Calculated properties

## LaEuPt2Ge4 (space group Amm2, orthorhombic)
r2SCAN results
closest Pt–Ge contact distance: 2.46 angstrom
closest Eu–Ge contact distance: 3.29 angstrom
closest La–Ge contact distance: 3.30 angstrom

## Sc5Ir4Si10 (space group P4/mbm, tetragonal)
r2SCAN results
nearest-neighbour Si–Si distance: 2.31 angstrom
closest Ir–Si contact distance: 2.35 angstrom
closest Sc–Si contact distance: 2.77 angstrom